Computed values

AsIrTe in P21/c, monoclinic, (001) slab, 15.5 Å film by TM → electron affinity 4.5 eV
BaAg2TiF8 in P2/m, V substituting for Ti, 1 in 4 by r2SCAN+D3(BJ)-ATM → net spin moment of the cell 1 μB, largest spin moment on one atom 0.851 μB
AsGeY2, (010) slab, about 11 Å thick (on the ordered crystal's own axes), with Lu for the outermost Y by PBEsol → density of states within about 0.2 eV of the Fermi level 0.467 states/eV per atom
zincblende AlSb, Se_Al defect, 1 in 27 by PET-OMat-S (machine-learned potential) → substitution energy 1.5 eV
Nb5S2 in P-1, triclinic by AM05 → density of states within about 0.4 eV of the Fermi level 0.722 states/eV per atom
Nb2Si2Ta in P4/mbm, tetragonal by MS-B86bl → density of states within about 0.4 eV of the Fermi level 0.532 states/eV per atom, energy of mixing from Nb3Si2 and Ta3Si2 in the P4/mbm structure -23.08 meV/atom
La3Sc3As2S in Cm by AM05 (remark: doubtful: it includes the strain energy of another functional's geometry) → energy of mixing from Sc6As2S and La6As2S in the C2/m structure 41.55 meV/atom
Fe2Ga2S5 in P63/mmc, hexagonal, isolated sheet, 2 layers by HLE17 (remark: not the ground state; doubtful: the cells may differ in a second way, such as a distortion that only some of them made, so their differences needn't come from the stated change) → density of states within about 0.2 eV of the Fermi level 0.551 states/eV per atom
Cu3Ga3Rh in P63/m, hexagonal, (0001) slab, 10.3 Å film by AM05 (remark: doubtful) → density of states within about 0.2 eV of the Fermi level 0.369 states/eV per atom
BCGa2Zr8 in P422, tetragonal by HSE06 (remark: doubtful: it includes the strain energy of another functional's geometry) → energy of formation -0.4 eV/atom
AlAs5Ga2In2 in I-4m2, tetragonal, Zn_In defect, 1 in 6 by r2SCAN+rVV10 → substitution energy 0.7 eV
Co3MoTi4 in P4/mmm, tetragonal, (110) slab, 8.5 Å film by r2SCAN+rVV10 → surface energy 2.4 J/m2